Calculations on ZrRuRhGa (1 1 0) in F-43m (8.8 Å film) with SCAN+rVV10 yield an E_vac − E_F of 4.27 eV.
With AM05, we obtain for Co2PtNi4 (0 1 0) in Imm2 (5.2 Å film) an E_vac − E_F of 4.65 eV.
With DFT (PBEsol), we obtain for Sc4PdZnGa2 (11-20) in R-3m (11.7 Å film) an E_vac − E_F of 3.84 eV.
Calculations on Nb3W3Mo2 (0 1 0) in Immm (9.0 Å film) with optB88-vdW yield an E_vac − E_F of 4.25 eV.
With r²SCAN+SOC, we obtain for LaRhPdP2 (1 0 0) in P4/nmm (4.2 Å film) an E_vac − E_F of 3.90 eV.
Calculations on chromium aluminium carbide (11-20) in R3m (7.0 Å film) with HISS (remark: doubtful) yield an E_vac − E_F of 4.15 eV.
Calculations on CsCl-type YbIr (1 1 0) (13.9 Å film) with hybrid DFT (HSE06) yield an E_vac − E_F of 3.46 eV.
Calculations on Mg2Rh2Zn (1 0 1) in P4/mbm (13.2 Å film) with r²SCAN+D3(BJ)-ATM yield an E_vac − E_F of 3.85 eV.
With hybrid DFT (HSE06), we obtain for TaSn2 (1 0 0) in Fddd (7.0 Å film) an E_vac − E_F of 4.17 eV.
Calculations on V2Ru3Ge2 (11-20) in R3m (10.4 Å film) with DFT (r2SCAN) yield an E_vac − E_F of 4.54 eV.
Calculations on Hf5N4 (1 0 1) in I4/m (11.5 Å film) with DFT (r2SCAN) yield an E_vac − E_F of 3.29 eV.
With hybrid DFT (HSE06), we obtain for SrFeN2 (0 1 0) in P21/c (15.3 Å film) an E_vac − E_F of 2.44 eV.
Calculations on Ga2GeBi (1 1 0) in I-42d (8.5 Å film) with hybrid DFT (HSE06) yield an E_vac − E_F of 3.98 eV.
With DFT (r2SCAN), we obtain for Sc4RhPd2Ag (10-10) in R-3m (6.7 Å film) an E_vac − E_F of 3.36 eV.
With DFT (PBEsol), we obtain for ScGe3 (0 0 1) in Cmcm (5.7 Å film) an E_vac − E_F of 4.25 eV.
With HSE12s, we obtain for Ag4Cu (0001) in R-3m (11.4 Å film) an E_vac − E_F of 4.39 eV.